Calculated properties

r2SCAN run on monoclinic Na4ZnTeO6 in C2/m, (11-1) surface plane finished: surface energy σ = 0.75 J m⁻²